Simulation summary

LaNiTeO6 (C2)
functional: r²SCAN+U
magnetisation μ0M: 0.098 T

lithium thallium oxide LiTl3O2 (C2/m)
functional: r²SCAN+rVV10
me*[010]: 0.19 m_e
me* at 3° from c: 0.60 m_e
effective electron mass at 3° to the a* axis: 1.5 m_e

RbK2GeSe3 (C2/m)
functional: r²SCAN+rVV10
NN Ge–Se separation: 2.36 angstrom
NN K–Se separation: 3.30 angstrom
NN Rb–Se separation: 3.31 angstrom

lanthanum yttrium telluride LaY2Te3 (P-3m1)
functional: r²SCAN+rVV10
main component Vzz of the EFG tensor at La: -0.64 ×10²¹ V/m²
EFG asymmetry parameter η at the La site: 0.00
magnitude of e²qQ/h at the La site: 3.19 MHz
frequency of the uppermost La NQR line: 0.683 MHz
main component Vzz of the EFG tensor at Y: -0.01 ×10²¹ V/m²

Pm2O3 (P-3m1)
functional: r²SCAN
elastic constant C11: 241 GPa
elastic constant C12: 141 GPa
elastic constant C13: 95.8 GPa
elastic constant C33: 160 GPa
elastic constant C44: 77.0 GPa
elastic constant C14: 40.4 GPa

C4H6N10 (P21/c)
functional: r²SCAN+rVV10
hole effective mass at 12° from the a axis: 2.1 m_e
b-axis hole effective mass: 4.9 m_e
hole effective mass at 12 degrees from the direction perpendicular to the ab plane: 12 m_e

magnesium platinum boride MgPt3B (R-3m)
functional: r²SCAN
modulus of rigidity (G): 63.0 GPa
E-modulus: 168 GPa
Poisson's ratio σ: 0.33
mass density: 14.1 g/cm3
inverse volume compressibility: 161 GPa
Ranganathan–Ostoja-Starzewski anisotropy index: 0.88

thorium plutonium sulfide ThPuS4 (P4/mmm)
functional: r²SCAN
ΔE_hull: 28 meV per atom
cohesive energy: 5.55 eV/atom
mass density: 7.02 g/cm3
E_form (SOC): -2.054 eV/atom